Computed values

r2SCAN predicts that BiTaO4 (space group P-1) has a vibrational free energy (50 K) of 59 meV/atom, a vibrational free energy (100 K) of 57 meV/atom, a vibrational free energy (200 K) of 44 meV/atom, a vibrational free energy (298 K) of 24 meV/atom, a vibrational free energy (600 K) of -77 meV/atom and a vibrational free energy (1000 K) of -266 meV/atom. r2SCAN+rVV10 predicts that Cu2SO4 (space group Fddd) has a highest mode slope of 8.2 cm-1/GPa, a highest mode Gruneisen parameter of 0.34, a least Gruneisen parameter of modes from 50 cm-1 of -0.31 and a bulk modulus of 47 GPa. r2SCAN predicts that NbBO4 (space group I41/amd) has a mean phonon frequency (Nb) of 278 cm-1, a mean phonon frequency (B) of 797 cm-1 and a mean phonon frequency (O) of 546 cm-1. r2SCAN+U predicts that maricite-type AgMnVO4 has a rms displacement at 298 K (Ag, a) of 0.144 Å, a rms displacement at 298 K (Ag, b) of 0.118 Å, a rms displacement at 298 K (Ag, c) of 0.104 Å, a rms displacement at 298 K (Mn, a) of 0.108 Å, a rms displacement at 298 K (Mn, b) of 0.113 Å and a rms displacement at 298 K (Mn, c) of 0.107 Å.